Computed values

reduced-density amorphous InGaZnO4 (ρ = 5.24 g cm⁻³), In atom (bonded to 5 O at 2.01 to 2.51 Å), no defects, quench #6 by r2SCAN with semicore states (remark: such values missed their lab check, which had only other elements; a learned potential made the glass) -> ¹¹⁵In quadrupolar coupling constant C_Q 298 MHz